DFT results

* CuAg₂O [No. 12]: GGA-PBEsol average volume per atom 13.3 Å³/atom
* geikielite (MgTiO3) [R-3], In substituting for Ti, 1 in 8: GGA-PBEsol total spin magnetic moment of the cell 1 μ_B, largest local spin magnetic moment μ_spin 0.134 μ_B
* CaY₂HfP₄ [No. 10]: HSE03 N(E) within ~0.4 eV of E_F 0.107 states/eV per atom
* La2CuZn4Al3 [P-4m2]: SG4 N(E) within ~0.4 eV of E_F 0.495 states/eV per atom
* Pd₄Se₂Te₅S [No. 1]: r2SCAN+rVV10 (remark: doubtful: it includes the strain energy of another functional's geometry) energy relative to the composition-weighted average of Pd₂SeS₃ and Pd₂SeTe₃ in their P21 forms 19.72 meV per atom
* MgCd₄Se₂Te₃ [No. 8], Se_{Te}⁰ defect (next to 3 Cd and 1 Mg), 30-atom cell, μ_i = μ_i(pure element): r2SCAN+D3(BJ)-ATM E_f -0.47 eV
* Sr₂Rh₂GeSi [No. 99], Vac_{Rh}⁰ defect, 24-atom cell, μ_i = μ_i(pure element): SevenNet-l3i5 (machine-learned potential) (remark: doubtful: it relaxed to a cell whose proportions differ from the given one's by over 8%) E_f 2.15 eV
* W₂TiMoTe₈ [No. 25], Vac_{W}⁰ defect (site 1 of 2), calculated in a cell of 24 atoms: r2SCAN+rVV10 N(E) within ~0.4 eV of E_F 0.621 states/eV per atom